Task: estimate the r2SCAN meta-GGA result for polar orthorhombic (Pca21) Hf0.5Zr0.5O2 with Er on 18.8% of the cation sites and compensating vacancies on 4.69% of the O sites (stress-free, one quasi-random Hf13Zr13Er6O61 cell, single domain, axis 1 the long one and 3 along the polarization as counted from fluorite) (remark: not checked against measurements; the polar phase is strongly distorted; a more distorted form of the stress-free polar phase is lower; functionals disagree widely).
Answer: stress-form piezoelectric constant (e33) -0.54 C/m²

Q: What does r2SCAN meta-GGA give for an In atom (bonded to 6 O; 2.90 Å from the defect) at interstitial H (charge -1; as a hydroxyl; nearest metals In at 2.6 Å, In at 2.7 Å, In at 2.8 Å, In at 2.9 Å and In at 3.0 Å) in In2O3 in the amorphous state (remark: not checked against measurements; a learned potential made the glass; metals trap two of the electrons, and in HSE06 such forms are almost never as stable as charge +1; includes a lasting rearrangement of the glass; without the cell's charged background, about 0.2 eV higher per unit of positive charge; with the core hole its sign may differ)?
A: The initial-state contribution to the In 1s binding energy shift from the average over In atoms in the defect-free film is -0.33 eV and the In 1s binding energy shift without final-state effects, relative to the same atom in the absence of the defect is -0.13 eV.

Task: estimate the r2SCAN+rVV10//rev-vdW-DF2 result for BO* dissociation to B* and O* on the Al/Ni-terminated NiAl(110) surface (remark: not checked against measurements).
Answer: ΔE of reaction with adsorbates at infinite separation 0.60 eV

Q: What does r2SCAN+rVV10 give for a surface O atom (bonded to Si, and to Mo of the adsorbate; 0.1 Å below the adsorbate-free surface's top heavy atom) beside the adsorbed product of the step O-H* + MoO2Cl2 → O-MoO2Cl* + HCl on OH–Si(111) with 100% coverage of the atop sites (coverage 0.87 per nm²) (remark: an idealized termination; the product may have lower forms)?
A: The internuclear distance of the oxygen-silicon bond is 1.70 angstrom and the distance from surface O to the bonded Mo atom of the adsorbate is 1.82 angstrom.

Task: estimate the rev-vdW-DF2 result for adsorbed SiH3N(CH3)2 on Si-terminated tetragonal MoSi2(112) (remark: this method missed its lab check on binding energies).
Answer: ΔG of adsorption at 200 °C and a pressure of 10 Pa, harmonic adsorbate model 0.12 eV, ΔG of adsorption at 300 °C and a pressure of 10 Pa, harmonic adsorbate model 0.40 eV and ΔG of adsorption at 400 °C and a pressure of 10 Pa, harmonic adsorbate model 0.67 eV

Q: What does HSE06 on r2SCAN geometries give for an O atom (bonded to 3 In and 1 Ga at 1.92 to 2.32 Å) in a-In–Ga–Zn–O with cation ratio In:Ga:Zn = 2:1:1 (defect-free, quenched sample 2) (remark: such values missed their lab check; a learned potential made the glass)?
A: The ¹⁷O quadrupole coupling constant (C_Q) is -2.46 MHz.

Task: estimate the GGA-PBEsol result for the (50-52) TB in WC-type MoP (remark: not checked against measurements; a lower structure may exist; may depend on the cell's size).
Answer: grain-boundary energy, γGB 1.642 J/m2

Task: estimate the r2SCAN meta-GGA result for the point defect C_Ge in argutite (GeO2) (remark: this charge state isn't settled).
Answer: nearest-neighbor C-O distance (charge state +4) 1.31 angstrom, C displacement from the ideal lattice site, charge state +4 0.97 angstrom, nearest-neighbor C-O distance (charge state +3) 1.37 angstrom, C displacement from the ideal lattice site, charge state +3 0.72 angstrom, nearest-neighbor C-O distance (charge state +1) 1.29 angstrom and C displacement from the ideal lattice site, charge state +1 1.07 angstrom

Task: estimate the ωB97M-V//r2SCAN+rVV10 result for tricarbonyl(trimethylenemethane)ruthenium adsorbed on a full inhibitor layer of butanal (bound by butanal → C4H8O*; 0.9 per nm²) on amorphous Si3N4 with 4.3 NH2 and 4.3 NH per nm² (1.16 nm² cell) (remark: not checked against measurements; one patch of a glass that a learned potential made; the slab has a lower form).
Answer: adsorption energy for molecular (undissociated) adsorption, negative if favorable -0.84 eV

Task: estimate the DD-PBE0 on HSE06 geometries result for the point defect As_i in GaAs (charge 0, spin 1/2, about Cs symmetry, nucleus: As with 3 Ga at 2.35 to 2.73 Å and 1 As at 2.38 Å, part of the defect and with the most spin).
Answer: ⁷⁵As nuclear quadrupole coupling constant -147 MHz and net unpaired spin inside the atomic Voronoi polyhedron 0.370 electrons

Q: What does RPBE ΔSCF on r2SCAN+rVV10 geometries give for a surface O atom (bonded to C of the adsorbate; 1.9 Å above the adsorbate-free surface's top heavy atom) beside reacted CF (split into CO (with O from the slab, on Ru) and F (on Ru)) on Ru(0001), with a quarter layer of O in hcp hollows (2×2) (coverage 0.99 per nm²) (remark: its lab check passed, but had no case like this; other products may be lower)?
A: The O 1s binding energy (referenced to the Fermi level, calibrated to one measured line) is 531.77 eV.

Q: What does PBE0-D3(BJ) on r2SCAN+rVV10 geometries give for the reaction Si-C + HF → Si-F + H-C of one molecule with one Si-C bond in hydrogenated a-SiCN containing 21 atom % H (Si46N32C26H28 supercell) (at one 1.91 Å bond picked as typical, with the attacked Si bonded to 2 N and 2 C, and the leaving C to 1 H and 3 Si at angles of 97°, 112° and 127° to the bond) (remark: the same calculation in r2SCAN+rVV10 missed its lab check on reaction energies; the glass is a bond-switching model; this glass's gap and easiest reactions may be those of defects)?
A: The overall reaction energy from the free gas molecule and guest-free glass to the product (negative if downhill) is 0.50 eV.

Task: estimate the GGA-PBEsol result for Al solute substituting for Cu at the edge dislocation with Burgers vector 1/2⟨110⟩ in cubic Cu (Fm-3m) (Burgers vector 1/2⟨110⟩, line along ⟨112⟩, glide plane (111), one defect per 8.7 Å of line).
Answer: bulk value of the shortest Al bond length 2.54 angstrom and Löwdin charge of Al in the bulk -1.28 e

Task: estimate the HSE06 ΔSCF on r2SCAN geometries result for an O atom (neighbours Ga at 1.84 Å (which has 4 O), Zn at 2.01 Å (4 O), Zn at 2.08 Å (4 O), Zn at 2.10 Å (4 O); 2.9 Å from the defect) at interstitial H (charge -1; as H on metal; nearest metals Zn at 1.6 Å, In at 1.9 Å, Zn at 2.9 Å, In at 3.1 Å and Ga at 3.2 Å) in InGaZnO4 quenched into the amorphous state at 270 K ps⁻¹ (remark: not checked against measurements; a learned potential made the glass; usually not the lowest form at this charge; without the cell's charged background, about 0.2 eV higher per unit of positive charge).
Answer: O 1s core-level shift (CLS) from the mean O binding energy in the pristine film 0.29 eV

Q: What does rev-vdW-DF2 give for an adlayer of SiF on Rh(211) (1.07 nm² cell) (remark: the surface itself rearranges)?
A: The average formation energy per adsorbate at a coverage of 12.2 nm⁻², relative to gas-phase HF, SiH4 and H2 is -2.88 eV.

Task: estimate the DD-RSH-CAM result for the point defect Ti_Hf in tetragonal HfO2 (P42/nmc) (remark: this charge state isn't settled).
Answer: nearest-neighbor Ti-O distance (charge state -2) 2.18 angstrom, Ti displacement from the ideal lattice site, charge state -2 0.02 angstrom, nearest-neighbor Ti-O distance (charge state -4) 2.15 angstrom and Ti displacement from the ideal lattice site, charge state -4 0.08 angstrom